Simulation summary

A Ga atom (bonded to 4 O; 2.94 Å from the defect) at interstitial H (charge -1; as H on metal; nearest metals Ga at 1.6 Å, In at 2.0 Å, Ga at 2.9 Å, Ga at 3.1 Å and Ga at 3.1 Å) in underdense amorphous InGaZnO4 of density 5.24 g/cm³ was studied in HSE06 on r²SCAN geometries (remark: such values missed their lab check; a learned potential made the glass; usually not the lowest form at this charge), where its C_Q (e²qQ/h) of ⁷¹Ga equals -21.0 MHz. Within r²SCAN+rVV10//rev-vdW-DF2, Ru(Me-amd)2(CO)2 adsorbed on Ru/Si-terminated CsCl-type RuSi(110) (Me-amd: N,N'-dimethylacetamidinate) (remark: the same calculation in rev-vdW-DF2 missed its lab check) is found to have an E_ads (negative if bound) of -1.16 eV and a formation energy referenced to solid Ru and gas-phase CH4, NH3, H2O and H2 of 13.77 eV.